Within r²SCAN, Ca3N22 (Cmmm) is found to have a theoretical density of 1.34 g/cm^3, a formation energy ΔE_cp relative to the most competing phases of 63 meV per atom, an atomization energy per atom of 4.64 eV atom⁻¹ and a density of states at the Fermi energy of 0.46 per eV per atom.
Within r2SCAN+rVV10, CO2 (carbon dioxide) (P42/mnm) is found to have a bulk modulus B_0 of 11 GPa. Measurements on CO2 (I, Pa-3) find a bulk modulus of 6.1 GPa.
Within r2SCAN+rVV10, the (110) face of Cs8(SH)4(SeH)3F (Pm) is found to have a surface energy per unit area of 0.24 J/m².
Within r²SCAN, HgMo4S8 (Cmc21) is found to have a heat of formation of -0.88 eV atom⁻¹.
CsCdHfPSe2 (Cmcm) was studied in r2SCAN+rVV10, where its heat of formation equals -1.08 eV atom⁻¹.
Ag5Bi4Se4S5 (I4/mmm) was studied in r2SCAN+rVV10, where its heat of formation equals -0.24 eV atom⁻¹.
Within r2SCAN+rVV10, MoAs23Te12Se24 (Pm) is found to have a theoretical density of 5.59 g/cm^3, a formation energy ΔE_cp relative to the most competing phases of 21 meV per atom, an atomization energy per atom of 2.96 eV atom⁻¹ and a density of states at the Fermi energy of 0.00 per eV per atom.
The (001) face of Ni4Cd2Ga3 (I4/mmm) (slab: large) was studied in RPBE, where its ΔE_H (RPBE) equals 0.46 eV.